According to a mean-field microkinetic model on rev-vdW-DF2 (worse than guessing on published processes), the Ru(DMPD)2/N2H4 thermal ALD process for Ru on Ru(10-11) (doses: 10 Pa for 2 s then 100 Pa for 10 s, with 5 s purges, dmpd: 2,4-dimethylpentadienyl) (remark: this model missed its lab check; the model has no sink for the precursor's carbon, so any that stays limits growth; the precursor may go on decomposing, so the real window may end far lower; the film may be impure) has an ALD window lower temperature limit, 50–400 °C scan of 275 °C.
According to DFT-HSE06, a regular C-C bond with added H and OH near the interface of SiO2 on the polar faces of 4H-SiC (model 4) (1.1 Å into the 4H-SiC from interface 1, the Si face, (0001), of 4H-SiC against SiO2) (remark: one site in one model; the passivant doesn't stay bonded at the defect; the defect moves or rebonds away from this site; its depth differs with its charge) has a total spin magnetization in charge state -1 of 1 Bohr magnetons and a maximum Hirshfeld spin moment on a single atom (C), charge state -1 of 0.48 Bohr magnetons.
At the LAK on r²SCAN geometries level, an O atom (bonded to 2 Ga and 1 Zn; 2.77 Å from the defect) at interstitial H (charge -1; as H on metal; nearest metals Zn at 1.7 Å, Ga at 1.7 Å, Zn at 2.5 Å, Ga at 2.9 Å and Ga at 3.1 Å) in Ga-Zn-O in the amorphous phase (Ga:Zn at. ratio 5:1) (remark: such values missed their lab check; a learned potential made the glass; usually not the lowest form at this charge) shows a ¹⁷O quadrupolar coupling constant C_Q of 4.88 MHz.
According to ωB97M-V/SMD//B3LYP-D4 with no outer waters, the ligand-exchange equilibrium [MoO(OH)3(H2O)] + C3H4O4 ⇌ [MoO(C3H2O4)(OH)(H2O)2] + H2O in water (ligand, in any protonation state: malonate) (remark: not checked against measurements, and ωB97M-V/SMD's mean absolute error on binding constants is 9.3 log units) has a decadic logarithm of Keq at 25 °C of 4.7 and a ΔrG° at 25 °C of -26.9 kJ/mol.
At the r²SCAN ΔSCF on r²SCAN+rVV10 geometries level, a surface Cu atom (bonded to 9 Cu, and to C of the adsorbate; 0.1 Å above the adsorbate-free surface's top heavy atom; one of 3 alike) beside the adsorbed product of the step Me* → CH2* + H* (earlier: Me is adsorbed alone) on clean Cu(111) (coverage 1.14 per nm²) (remark: the product may have lower forms) shows a Cu 2p3/2 binding energy (referenced to the Fermi level, calibrated to one measured line) of 932.72 eV, a ΔBE(Cu 2p3/2) vs. the substrate peak of -0.09 eV, an initial-state Cu 2p3/2 chemical shift referenced to the substrate signal of 0.06 eV and a Cu 2p3/2 XPS shift due to final-state effects, measured from the substrate's own peak of -0.15 eV.
At the HSE06 on r²SCAN geometries level, an O atom (bonded to 3 Ga at 1.84 to 2.05 Å) in In-Ga-O in the amorphous phase (In:Ga at. ratio 1:5) (defect-free, quenched sample 3) (remark: such values missed their lab check; a learned potential made the glass) shows a ¹⁷O quadrupolar coupling constant C_Q of 4.86 MHz.
At the LAK with a full core hole on r²SCAN geometries level, an O atom (neighbours Ga at 1.95 Å (which has 5 O), Zn at 1.97 Å (4 O), In at 2.17 Å (6 O), In at 2.43 Å (6 O)) in non-crystalline In–Ga–Zn oxide with [In]:[Ga]:[Zn] = 3:1:2 (defect-free, quenched sample 2, 1 eV broadening, energy scale calibrated to ZnO's measured peak) (remark: such values missed their lab check; a learned potential made the glass) shows a X-ray absorption onset E_onset at the O K edge (0.25 Mb criterion) of 532.05 eV, an O K-edge XAS centroid (528–548 eV) of 538.24 eV, an O K-edge XAS peak position (1st of 5 peaks) of 533.2 eV, a position of the 2nd of 5 oxygen K-edge absorption peaks of 534.7 eV, an oxygen K-edge NEXAFS peak position (3rd peak out of 5) of 536.9 eV and an O K-edge NEXAFS peak position (4th of 5) of 540.0 eV.
According to DFT-r2SCAN, the Si-vacancy pair (Si_Ga–v_Ga) in zinc-blende GaP (F-43m) (charge -2, atom: P with 3 Ga at 2.31 to 2.32 Å, 2.1 Å from the defect) has a ground-state q_Bader(P) of -0.68 e and a defect-induced change in the Bader charge on phosphorus of 0.12 e.
According to ωB97M-V//r²SCAN+rVV10, the etch step (*O)Si(CH3)3 + HF(g) + MeOH(g) → (*O)SiF(CH3)2 + CH3OH(g) + CH4(g) (HF replacing CH3, with MeOH as the proton's relay) on α-cristobalite SiO2(101) with 2.4 OSiMe3 and 2.4 OH per nm² (1.63 nm² cell) (remark: not checked against measurements) has an E_ads of both molecules together before reaction (negative if bound) of -1.24 eV, a reaction energy ΔE = E(separated products) − E(separated reactants) of -1.75 eV, a minimum ΔE_rxn over the sites sampled (separated reactants → separated products) of -1.92 eV and an energy change from the separated reactants to the products as adsorbed, desorption not included of -2.69 eV.
At the PBEsol on HSE06 geometries level, Au on the Hf site in HfO4Zr (Pc) (polar orthorhombic phase, Hf and Zr in alternate (001) planes, charge -2, spin 1/2, about C1 symmetry, nucleus: O with 1 Zr at 2.07 Å, 1 Hf at 2.08 Å and 1 Au at 2.09 Å, 2.09 Å from the atom with the most spin) shows an isotropic part of the ¹⁷O hyperfine tensor of -55.1 MHz, a ¹⁷O dipolar hyperfine coupling T (A∥ = a_iso + 2T) of -16.5 MHz, an e²qQ/h for ¹⁷O of -4.56 MHz and a net spin within the atom's Voronoi cell of 0.107 electrons.
At the PBEsol on r²SCAN geometries level, interstitial N (2.0 Å into the amorphous SiO2 from the electrode's outer plane; nearest its centre are N at 0.0 Å, Si at 1.7 Å and Ta at 1.8 Å) in a stack of TaN(001)/amorphous SiO2/TaN(001) with an excess of 4.0 O atoms nm⁻² (remark: atoms' shifts narrowly missed their lab check; one small model of the interface; atoms move off their sites) shows a defect-induced N 1s core-level binding energy shift (initial-state approximation, single atom at 3.0 Å from the defect centre, higher-valued of 2 groups there) of 0.11 eV, an initial-state contribution to the defect-induced O 1s binding-energy shift of an atom 3.0 Å from the defect's center of -0.09 eV, a defect-induced initial-state O 1s binding-energy shift averaged over 2 atoms 3.1 Å from the defect center of -0.04 eV, an initial-state ΔBE(N 1s) due to the defect (single atom, lower ΔBE of 2 site types 3.2 Å from defect center) of -0.36 eV, a defect-induced N 1s core-level binding energy shift (initial-state approximation, single atom at 3.2 Å from the defect centre, higher-valued of 2 groups there) of -0.12 eV and an initial-state contribution to the defect-induced Si 2p binding-energy shift of an atom 3.2 Å from the defect's center of 0.12 eV.
At the r²SCAN ΔSCF on r²SCAN+rVV10 geometries level, a surface Hf atom (bonded to 4 F and 4 O; 2.3 Å below the adsorbate-free surface's top heavy atom) beside intact adsorbed H2O2 on fluorinated (-111) face of monoclinic-phase HfO2 carrying 18.3 fluorine atoms per square nanometer (coverage 0.76 per nm²) (remark: its lab check passed, but had no case like this; the surface is metastable, as it has a lower form; its calibration, in a metal, may not carry over; a bond of the surface opens; less sure for a transition metal in a compound) shows a Hf 4f7/2 binding energy (referenced to the vacuum level of the adsorbate-free surface, calibrated to one measured line) of 24.91 eV.
According to r²SCAN+rVV10, the reaction Si-CH3 + HBr → Si-Br + CH4 of one molecule with one Si-CH3 bond in OSG (SiCOH) with one methyl group per three Si atoms (modeled as Si30C10O55H30) (at one 1.83 Å bond picked as typical, with the attacked Si bonded to 3 O and 1 C, and the leaving C to 3 H and 1 Si at angles of 110°, 110° and 112° to the bond) (remark: this method missed its lab check on reaction energies; the glass is a bond-switching model) has a G(products) − G(reactants) at 25 °C with the by-product in the gas phase and each gas at 1 bar of -0.82 eV, a G(products) − G(reactants) at 400 °C with the by-product in the gas phase and each gas at 1 bar of -0.77 eV and a G(products) − G(reactants) at 900 °C with the by-product in the gas phase and each gas at 1 bar of -0.69 eV.
At the RPBE on rescaled rev-vdW-DF2 geometries level, the Zr_Si defect 3.3 Å beneath the Ni/Si-terminated (010) surface of NiSi (axes b < a < c) (remark: the same calculation in rev-vdW-DF2 missed its lab check on pure metals; metastable, as a structure with a displaced host atom lies lower) shows a Zr-for-Si substitution energy vs. solid zirconium and silicon of 0.39 eV and a ΔE_seg (this site minus the equivalent site at 5.0 Å depth) of -0.52 eV.
At the DD-PBE0 on HSE06 geometries level, Pd on the Ti site in rutile O2Ti (charge -2, spin 1, about D2h symmetry, nucleus: Ti with 6 O at 1.86 to 2.00 Å, 3.57 Å from the atom with the most spin, mean of 4 alike) shows a net spin within the atom's Voronoi cell of 0.031 electrons.
According to DFT-r2SCAN, the Al-Zr pair (Al_Sc–Zr_Sc) in cubic O3Sc2 (charge +1, on the Sc site with 6 O at 2.12 Å and the Sc site with 6 O at 2.08 to 2.16 Å) (remark: such values missed their lab check) has an O 1s XPS binding energy shift from the pristine host (initial-state approximation, one atom 0.8 Å away from the defect center) of 0.45 eV, an O 1s XPS binding energy shift from the pristine host (initial-state approximation, one atom 2.4 Å away from the defect center) of 0.07 eV, an initial-state chemical shift of the O 1s binding energy with respect to the defect-free host, averaged over 2 atoms located 2.5 Å from the center of the defect of 0.57 eV, an O 1s XPS binding energy shift from the pristine host (initial-state approximation, one atom 2.6 Å away from the defect center) of 0.05 eV, an O 1s XPS binding energy shift from the pristine host (initial-state approximation, one atom 2.8 Å away from the defect center) of 0.09 eV and an O 1s XPS binding energy shift from the pristine host (initial-state approximation, one atom 2.9 Å away from the defect center) of 0.52 eV.
At the PBE0-D3(BJ) on r²SCAN+rVV10 geometries level, one CO molecule in non-crystalline GeSe2 (remark: not checked against measurements; a learned potential made the glass; in some cells a lower path may be missing, or counted from a lower form of the glass, or one of the path's saddles is unconfirmed, so the barrier may be too low, or what the saddle joins is unconfirmed, or the top is approximate, as no saddle converged) shows an activation energy for diffusion, from the most stable site to the top of the easiest path through the glass (median of 5 cells) of 0.76 eV.
At the r²SCAN molecular dynamics level, a recoiling O atom in GaInO4Zn (layered, Ga/Zn-ordered structure, axes b < a < c, bonded to 3 In and 1 Zn, 182-atom cell at 0 K, kicked about 3° off [001], 60° from pointing at a bonded neighbour, on a line that passes 1.7 Å from the Zn atom 4.1 Å ahead, one trajectory after a recoil of 14.3 eV) (remark: may be off, as a trajectory didn't conserve energy well) shows a potential energy relative to the perfect crystal at 2.57 fs of 0.75 eV, a potential energy relative to the perfect crystal at 4.29 fs of 1.79 eV, a potential energy relative to the perfect crystal at 6.03 fs of 2.98 eV, a potential energy relative to the perfect crystal at 8.78 fs of 4.67 eV, a potential energy relative to the perfect crystal at 12.82 fs of 6.23 eV and a potential energy relative to the perfect crystal at 18.65 fs of 7.05 eV.
At the detailed balance with unit sticking on rev-vdW-DF2 level, Rh(CH2CHCH2)(CO)2 adsorbed on Rh(100) (remark: this method missed its lab check on binding energies) shows a desorption rate constant at 200 °C, log10(k/s⁻¹) of -20.9, a desorption rate constant at 300 °C, log10(k/s⁻¹) of -14.0 and a desorption rate constant at 400 °C, log10(k/s⁻¹) of -9.2.
According to dielectric-dependent r²SCAN hybrid on r²SCAN geometries, Mo on Si's site at the 30° Shockley partial in Si (Fd-3m) (Burgers vector 1/6⟨112⟩, line along ⟨110⟩, glide plane (111), core structure: glide set, with its core atoms paired along the line, one defect per 15.4 Å of line) (remark: the same calculation in r2SCAN missed its lab check) has a defect–dislocation binding energy for q = 0, positive for attraction of 0.36 eV.
At the DFT-r2SCAN level, the Cl interstitial in Si2Ti (Cmcm) (under 1 bar of Cl2, if no compound forms) (remark: not checked against measurements) shows a log₁₀ solubility of Cl (Cl/host atomic ratio) at 100 °C of -86.6, a log₁₀ solubility of Cl (Cl/host atomic ratio) at 400 °C of -50.3 and a log₁₀ solubility of Cl (Cl/host atomic ratio) at 800 °C of -33.5.
According to r²SCAN+rVV10, Mo(CO)6 adsorbed on a free monolayer of WS2 (coverage 0.72 per nm², intact) has a surface deformation energy of 0.00 eV, a distortion energy of the adsorbate, E_dist,ads of 0.01 eV, an interaction energy between the deformed adsorbate and the deformed surface of -0.38 eV and a nonlocal dispersion contribution to the adsorption energy of -0.33 eV.
According to DFT-r2SCAN, the Cl-P pair (Cl_C–P_Si) in 4H-CSi (in its lowest form at each charge) (remark: not checked against measurements) has a relaxation volume in charge state 0 of 12.5 Å³, a strain derivative of the formation energy in charge state 0 under tensile biaxial strain in the (001) plane of -267 meV/%, a dE_f/dε for uniaxial stress ∥ [100] (ε > 0 in tension, q = 0, min. over orientations) of -123 meV/% and a highest slope of formation energy vs. tensile strain among defect orientations, uniaxial stress along [100], charge 0 of -75 meV/%.
According to HSE06 + transition-state theory with r²SCAN prefactors, amorphous indium zinc oxide (1:3 In:Zn) with one O replaced by Cl (mean over sites) (remark: a learned potential made the glass; not checked against measurements; a lower hop is often missed; one hop doesn't show how mobile it is) has a log10 Γ for the lowest-barrier hop of Cl to another site, Γ in s⁻¹, q = +1, 100 °C of -14.0, a log10 Γ for the lowest-barrier hop of Cl to another site, Γ in s⁻¹, q = +1, 250 °C of -6.3 and a log10 Γ for the lowest-barrier hop of Cl to another site, Γ in s⁻¹, q = +1, 400 °C of -2.0.